Calculated properties

According to r2SCAN, an additional F atom in a-Ru37Ta37N26 (model-averaged, top saddle of the lowest-energy percolating diffusion path) (remark: a learned potential made the glass) has a minimum F–host separation of 2.08 Å and a number of nearest neighbors of F of 3.3.